Ti substituting for Al at the coincidence interface of Al3Sc(111) with Ti-terminated TiN(111) (one impurity atom per 0.87 nm², near-coincidence match of 1:4 surface cells, in-plane rotation 0°, misfit accommodated by straining TiN -3.4% and -3.4%) was studied in r²SCAN (remark: not checked against measurements; an idealized interface, with no sites tried inside the TiN), where its energy change on moving the solute from a substitutional site in bulk Al3Sc to the most stable segregation site equals -0.05 eV.

Co replacing Al at the Σ3 (112) symmetric tilt boundary about [1-10] in Cu3Au-type Al3Sc (segregation site: most open Al, boundary area per solute atom = 1.64 nm²) was studied in r²SCAN (remark: not checked against measurements), where its energy change on moving the solute from a substitutional site in bulk Al3Sc to the segregation site equals 0.39 eV.